Calculated properties

compound & symmetry & case & method & remark & surface energy σ [J m⁻²] \\
\hline
rhombohedral Mg$_3$V$_2$O$_8$ & R$\bar{3}$m & (0001)-oriented surface, 4.6 Å thick & r2SCAN & - & 2.1 \\
monoclinic Ca$_2$Pd$_2$In$_3$ & C2/m & (100)-oriented surface, 9.5 Å thick & r2SCAN & - & 0.9 \\
rhombohedral Ag$_3$Cu$_4$ & R$\bar{3}$m & (11$\bar{2}$0)-oriented surface, 5.5 Å thick & r2SCAN & - & 1.2 \\
orthorhombic Au$_3$In$_5$Sb & Imm2 & (010)-oriented surface, 13.9 Å thick & BEEF-vdW & - & 0.4 \\
LaOsGe3 & I4mm & (100) surface, 13.2 Å film & r²SCAN+D3(BJ) & - & 1.5 \\
tetragonal Mo$_2$Pd$_3$ & I4/mmm & (110)-oriented surface, 3.8 Å thick & PBEsol & - & 2.4 \\
Hf4AlC2Te & P-6m2 & (11-20) surface, 5.0 Å film & PBEsol & - & 2.1 \\
tetragonal MgLaY & I4mm & (100)-oriented surface, 9.4 Å thick & HSEsol & doubtful: it includes the strain energy of another functional's geometry & 0.9 \\